{"compound": "near-interface oxygen vacancy in a-HfO2/a-In2O3", "system": "5.4 Å into the amorphous HfO2 from interface 1, at a site bonded to 2 Hf", "method": "HISS", "remark": "one site in one model; one charge is only metastable; a nearby site is lower; a lower state of another sort isn't counted; not converged with the cell's size; a lower structure may be missing; the same calculation in HSE06 missed its lab check", "trap energy E_T − E_V for the +2/+1 transition, with respect to the a-In2O3 valence band [eV]": 4.09, "trap energy E_T − E_V for the +2/0 transition, with respect to the a-In2O3 valence band [eV]": 3.79}